Simulation summary

Q: What does DFT (PBEsol) give for rhombohedral ordered Cd₀.₆Mg₀.₄Te in R3m (under biaxial strain of +1.6% in the (0001) plane)?
A: The me* is 0.09 m₀.

Task: estimate the MACE-MPA-0 (machine-learned potential) result for tetragonal Ni-Co-Al compound Ni₂CoAl₄ in P4/mmm.
Answer: GH 73.84 GPa, VRH-averaged elastic modulus E 188.9 GPa, second-order elastic constant C11 266.7 GPa, second-order elastic constant C12 56.84 GPa, second-order elastic constant C13 99.53 GPa and second-order elastic constant C33 236.9 GPa

Q: What does EAM (force field) give for tetragonal Ta-W-Mo compound TaW₆Mo in P4/mmm?
A: The bulk modulus is 287 GPa.

Task: estimate the DFT (PBEsol) result for L12 Fe₃Ge (magnetic moments in a 120° arrangement).
Answer: calculated band gap 0.00 eV

Q: What does DFT (PBEsol) give for orthorhombic Mg₂TlSbN₄ in Pmn2₁?
A: The calculated min. direct gap is 0.665 eV.

Q: What does DFT (PBEsol) give for tetragonal Ni-Co-Al compound Ni₆CoAl in P4/mmm?
A: The formation energy per atom is -0.20 eV/atom.

Task: estimate the MS0 result for orthorhombic lead tin zinc sulfide PbSn₂ZnS₄ in Pmm2 (remark: doubtful: it includes the strain energy of another functional's geometry).
Answer: formation energy per atom -0.35 eV/atom

Q: What does DFT (r2SCAN) give for B1 BaS?
A: The calculated band gap is 2.58 eV.
Experiment gives it a band gap of 3.78 eV (rock salt, indirect).

Q: What does DFT (r2SCAN) give for rhombohedral ordered HgSi₀.₂₅Ge₀.₇₅ in R3m?
A: The volume is 26.4 Å3/atom.

Q: What does DFT (r2SCAN) give for orthorhombic tantalum tin silicide Ta₃SnSi in Cmmm (with the lattice vectors of Zr₃SnSi)?
A: The calculated band gap is 0.00 eV.

Task: estimate the DFT (r2SCAN) result for trigonal LaZrSbO₆ in P312.
Answer: second-order elastic constant C33 149.1 GPa, second-order elastic constant C44 57.72 GPa, Poisson's ratio (Hill) 0.321, speed of sound (longitudinal, polycrystalline) 6.100 km/s, transverse acoustic velocity vT in polycrystalline form 3.130 km/s and elastic Debye temperature θD 427.8 K

Q: What does hybrid DFT (HSE06) give for hexagonal scandium indium gallium nitride Sc₄InGaN₂ in P-6m2?
A: The volume is 16.4 Å3/atom.

Q: What does rev-vdW-DF2 give for trigonal hafnium tungsten oxide HfW₂O₈ in P-3m1 (remark: doubtful)?
A: The hole effective mass (harmonic mean over directions) is 3.521 m₀.

Q: What does PET-MAD-S 1.6 (machine-learned potential) give for orthorhombic GeSi₆C in Amm2 (-1.5% [001] uniaxial strain)?
A: The volume is 17.5 Å3/atom.

Q: What does DFT (PBEsol) give for tetragonal Ni-Cd compound Ni₈Cd in I4/mmm?
A: The net magnetic moment μ is 0.43 μB/atom.

Task: estimate the DFT (PBEsol) result for rhombohedral Sr-Pt-Ni compound Sr₂PtNi₃ in R-3m.
Answer: second-order elastic constant C33 168.4 GPa, second-order elastic constant C44 41.84 GPa, Poisson's ratio (Hill) 0.319, speed of sound (longitudinal, polycrystalline) 4.190 km/s, transverse acoustic velocity vT in polycrystalline form 2.161 km/s and elastic Debye temperature θD 280.4 K

Q: What does rVV10 give for trigonal TiVSTe₃ in P3m1 (with the lattice vectors of TiTaSTe₃)?
A: The near-Fermi-level density of states (DOS, window half-width ≈ 0.2 eV) is 0.662 states/eV per atom, the spin polarization P close to the Fermi level is 50.92 % and the largest single-site spin moment (m_max) is 1.334 μ_B.

Q: What does DFT (LDA) give for orthorhombic CO₂ in Pnma (remark: doubtful: it includes the strain energy of another functional's geometry)?
A: The formation energy per atom is -1.41 eV/atom.

Q: What does PET-OMat-S (machine-learned potential) give for tetragonal ordered Ni₂Ge₀.₅Si₀.₅ in P4/mmm?
A: The volume is 13.0 Å3/atom.

Q: What does DFT (PBEsol) give for orthorhombic iron telluride FeTe₅ in Cmmm?
A: The net magnetic moment μ is 0.27 μB/atom.

Q: What does HSE06+D3(BJ) give for Hf3ZrS7Se in P3m1?
A: The calculated band gap is 1.21 eV.

Q: What does PBEsol+DMFT give for tetragonal Ta-Cr-Fe compound Ta₄CrFe₃ in I4/mmm?
A: The largest screened d-shell local moment in the paramagnetic phase is 0.771 μ_B, the maximum short-time (τ = 0) d-shell moment is 1.817 μ_B and the quasiparticle mass enhancement factor m*/mb is 1.797.

Q: What does DFT (PBEsol) give for K2PbCl4 in C2/m (on the lattice of Rb2PbCl4)?
A: The bulk modulus is 7 GPa.

Q: What does r2SCAN+D3(BJ) give for triclinic C₄H₅N₃O₂ in P1 (at 6 gigapascals)?
A: The hole effective mass (harmonic mean over directions) is 1.433 m₀.